First-principles data

MACE-MPA-0 (machine-learned potential) predicts that HfNbO4 in P-4m2 (remark: without LO-TO splitting) has a highest zone-center phonon of 603 cm-1.
MACE-MPA-0 (machine-learned potential) predicts that Pb2Bi2O5 in P21/c (remark: without LO-TO splitting) has a highest zone-center phonon of 524 cm-1.
PBE predicts that ordered Cd0.5Hg0.5Se in P3m1 (remark: without LO-TO splitting) has a highest zone-center phonon of 169 cm-1.
RPBE gives ordered Cd0.5Hg0.5Te in P-4m2 (remark: without LO-TO splitting) a highest zone-center phonon of 124 cm-1.